Calculated properties

Q: What does r2SCAN+rVV10 give for C6H10MnN8O (space group P-1)?
A: The hole mass within layers is 2.1 m_e, the hole density of states mass is 3.9 m_e, the effective density of valence states at 300 K is 2e+20 per cm³, the distance to the next valence band of its spin is 0.20 eV and the distance to the valence top of the other spin is 0.12 eV.

Q: What does r2SCAN+rVV10 give for NaCrP2Se6 (space group C2)?
A: The hole mass within layers is 1.6 m_e, the hole density of states mass is 1.9 m_e, the effective density of valence states at 300 K is 6.3e+19 per cm³, the distance to the next valence band of its spin is 0.25 eV and the distance to the valence top of the other spin is 0.41 eV.

Task: estimate the r2SCAN+rVV10 result for C14H12CoF2O6 (space group P21/c).
Answer: hole mass within layers 8.8 m_e, hole density of states mass 5.3 m_e, effective density of valence states at 300 K 3e+20 per cm³, distance to the next valence band of its spin 0.00 eV and distance to the valence top of the other spin 0.66 eV

Task: estimate the r2SCAN+rVV10 result for BiCmI6 (space group C2).
Answer: hole mass within layers 2.6 m_e, hole density of states mass 2.0 m_e, effective density of valence states at 300 K 7.3e+19 per cm³, distance to the next valence band of its spin 0.00 eV and distance to the valence top of the other spin 0.14 eV

Task: estimate the r2SCAN+rVV10 result for LiPaBr4 (space group C2/m).
Answer: hole mass within layers 2.7 m_e, hole density of states mass 11 m_e, effective density of valence states at 300 K 8.8e+20 per cm³ and distance to the next valence band of its spin 0.00 eV

Q: What does r2SCAN+U+rVV10 give for BiFe2Si2O9 (space group P1)?
A: The hole mass within layers is 6.5 m_e, the hole density of states mass is 9.5 m_e, the effective density of valence states at 300 K is 7.3e+20 per cm³, the distance to the next valence band of its spin is 0.41 eV and the distance to the valence top of the other spin is 0.17 eV.

Task: estimate the r2SCAN+U+rVV10 result for HgMn5Cl12 (space group C2/m).
Answer: hole mass within layers 2.2 m_e, hole density of states mass 4.7 m_e, effective density of valence states at 300 K 2.5e+20 per cm³, distance to the next valence band of its spin 0.00 eV and distance to the valence top of the other spin 0.04 eV

Task: estimate the r2SCAN+U+rVV10 result for V3TeI4Cl3 (space group Cm).
Answer: hole mass within layers 2.5 m_e, hole density of states mass 3.2 m_e, effective density of valence states at 300 K 1.4e+20 per cm³, distance to the next valence band of its spin 0.00 eV and distance to the valence top of the other spin 0.06 eV

Task: estimate the r2SCAN+U+rVV10 result for NiRh2F11 (space group Iba2).
Answer: hole mass within layers 9.3 m_e, hole density of states mass 10 m_e, effective density of valence states at 300 K 8.1e+20 per cm³, distance to the next valence band of its spin 0.00 eV and distance to the valence top of the other spin 0.41 eV

Task: estimate the r2SCAN+U+rVV10 result for SrVI4 (space group C2/m).
Answer: hole mass within layers 3.2 m_e, hole density of states mass 3.1 m_e, effective density of valence states at 300 K 1.4e+20 per cm³, distance to the next valence band of its spin 0.04 eV and distance to the valence top of the other spin 0.53 eV

Task: estimate the r2SCAN+U+rVV10 result for V3OF11 (space group P-1).
Answer: hole mass within layers 5.7 m_e, hole density of states mass 11 m_e, effective density of valence states at 300 K 9e+20 per cm³, distance to the next valence band of its spin 0.00 eV and distance to the valence top of the other spin 0.15 eV

Task: estimate the r2SCAN+rVV10 result for C12H8Eu2N4O14 (space group C2/c).
Answer: hole mass within layers 3.5 m_e, hole density of states mass 3.4 m_e, effective density of valence states at 300 K 1.6e+20 per cm³, distance to the next valence band of its spin 0.02 eV and distance to the valence top of the other spin 0.03 eV

Task: estimate the r2SCAN+rVV10 result for C4H6CuN8 (space group P21/c).
Answer: hole mass within layers 13 m_e, hole density of states mass 8.3 m_e, effective density of valence states at 300 K 6e+20 per cm³, distance to the next valence band of its spin 0.00 eV and distance to the valence top of the other spin 0.19 eV

Task: estimate the r2SCAN+rVV10 result for C16H14CuO6 (space group P21/c).
Answer: hole mass within layers 10 m_e, hole density of states mass 6.0 m_e, effective density of valence states at 300 K 3.7e+20 per cm³, distance to the next valence band of its spin 0.00 eV and distance to the valence top of the other spin 0.32 eV

Q: What does r2SCAN+rVV10 give for TlPuBr4 (space group C2/m)?
A: The hole mass within layers is 38 m_e, the hole density of states mass is 19 m_e, the effective density of valence states at 300 K is 2.1e+21 per cm³, the distance to the next valence band of its spin is 0.01 eV and the distance to the valence top of the other spin is 1.01 eV.

Task: estimate the r2SCAN+rVV10 result for Sc2OCl2 (space group C2/m).
Answer: hole mass within layers 2.2 m_e, hole density of states mass 4.1 m_e, effective density of valence states at 300 K 2.1e+20 per cm³, distance to the next valence band of its spin 0.74 eV and distance to the valence top of the other spin 0.36 eV

Q: What does r2SCAN+U+rVV10 give for Ca5MnBr12 (space group C2/m)?
A: The hole mass within layers is 26 m_e, the hole density of states mass is 12 m_e, the effective density of valence states at 300 K is 1e+21 per cm³, the distance to the next valence band of its spin is 0.00 eV and the distance to the valence top of the other spin is 0.23 eV.

Task: estimate the r2SCAN+U+rVV10 result for MnScCl6 (space group C2).
Answer: hole mass within layers 3.4 m_e, hole density of states mass 2.1 m_e, effective density of valence states at 300 K 7.7e+19 per cm³, distance to the next valence band of its spin 0.82 eV and distance to the valence top of the other spin 0.90 eV

Task: estimate the r2SCAN+rVV10 result for AmCl4 (space group P-1).
Answer: hole mass within layers 4.1 m_e, hole density of states mass 2.3 m_e, effective density of valence states at 300 K 9e+19 per cm³, distance to the next valence band of its spin 0.17 eV and distance to the valence top of the other spin 1.51 eV

Task: estimate the r2SCAN+rVV10 result for ScNpBr6 (space group C2/m).
Answer: hole mass within layers 2.8 m_e, hole density of states mass 2.5 m_e, effective density of valence states at 300 K 1e+20 per cm³, distance to the next valence band of its spin 0.05 eV and distance to the valence top of the other spin 1.65 eV

Task: estimate the r2SCAN+U+rVV10 result for CaMnCl6 (space group C2).
Answer: hole mass within layers 7.5 m_e, hole density of states mass 5.8 m_e, effective density of valence states at 300 K 3.5e+20 per cm³, distance to the next valence band of its spin 0.10 eV and distance to the valence top of the other spin 0.06 eV

Task: estimate the r2SCAN+U+rVV10 result for NiMn5Br12 (space group C2/m).
Answer: hole mass within layers 1.6 m_e, hole density of states mass 3.1 m_e, effective density of valence states at 300 K 1.4e+20 per cm³, distance to the next valence band of its spin 0.00 eV and distance to the valence top of the other spin 0.26 eV

Task: estimate the r2SCAN+rVV10 result for C5H8CuO5 (space group P21/c).
Answer: hole mass within layers 47 m_e, hole density of states mass 12 m_e, effective density of valence states at 300 K 1e+21 per cm³, distance to the next valence band of its spin 0.00 eV and distance to the valence top of the other spin 0.06 eV

Task: estimate the r2SCAN+rVV10 result for C12H9GdN2O8 (space group Cc).
Answer: hole mass within layers 4.2 m_e, hole density of states mass 6.7 m_e, effective density of valence states at 300 K 4.4e+20 per cm³, distance to the next valence band of its spin 0.06 eV and distance to the valence top of the other spin 0.00 eV

Q: What does r2SCAN+rVV10 give for NH4Eu(SO4)2 (space group P21/c)?
A: The hole mass within layers is 12 m_e, the hole density of states mass is 8.3 m_e, the effective density of valence states at 300 K is 6e+20 per cm³, the distance to the next valence band of its spin is 0.00 eV and the distance to the valence top of the other spin is 0.08 eV.

Q: What does r2SCAN+U+rVV10 give for YCrF6 (space group C2/m)?
A: The hole mass within layers is 10 m_e, the hole density of states mass is 17 m_e, the effective density of valence states at 300 K is 1.8e+21 per cm³, the distance to the next valence band of its spin is 0.00 eV and the distance to the valence top of the other spin is 2.01 eV.

Task: estimate the r2SCAN+rVV10 result for C9H6EuN3O7 (space group P-1).
Answer: hole mass within layers 13 m_e, hole density of states mass 5.7 m_e, effective density of valence states at 300 K 3.4e+20 per cm³, distance to the next valence band of its spin 0.01 eV and distance to the valence top of the other spin 0.11 eV

Q: What does r2SCAN+rVV10 give for PdH2S4O14 (space group P21/c)?
A: The hole mass within layers is 2.7 m_e, the hole density of states mass is 2.9 m_e, the effective density of valence states at 300 K is 1.2e+20 per cm³, the distance to the next valence band of its spin is 0.10 eV and the distance to the valence top of the other spin is 0.67 eV.

Q: What does r2SCAN+U give for Ge3MoF9 (space group Cc)?
A: The hole mass within layers is 8.9 m_e, the hole density of states mass is 5.3 m_e, the effective density of valence states at 300 K is 3e+20 per cm³, the distance to the next valence band of its spin is 0.00 eV and the distance to the valence top of the other spin is 0.52 eV.

Q: What does r2SCAN+U+rVV10 give for Co(HSeO3)2·2H2O (space group P21/c)?
A: The hole mass within layers is 16 m_e, the hole density of states mass is 6.8 m_e, the effective density of valence states at 300 K is 4.5e+20 per cm³, the distance to the next valence band of its spin is 0.00 eV and the distance to the valence top of the other spin is 0.22 eV.

Task: estimate the r2SCAN+rVV10 result for CuMoTeO6 (space group P21212).
Answer: hole mass within layers 3.7 m_e, hole density of states mass 3.2 m_e, effective density of valence states at 300 K 1.5e+20 per cm³, distance to the next valence band of its spin 0.10 eV and distance to the valence top of the other spin 0.48 eV

Task: estimate the r2SCAN+U+rVV10 result for NiF3 (space group P2/m).
Answer: hole mass within layers 5.1 m_e, hole density of states mass 13 m_e, effective density of valence states at 300 K 1.2e+21 per cm³, distance to the next valence band of its spin 0.00 eV and distance to the valence top of the other spin 0.01 eV